r2SCAN+D3 predicts that alpha-Sm (space group R-3m, No. 166) (remark: 4f moments left out) has a site-resolved spin magnetic moment of Sm of 0.20 Bohr magnetons. In experiments on it, the ordered moment is 0.1 μB (rhombohedral, for Sm).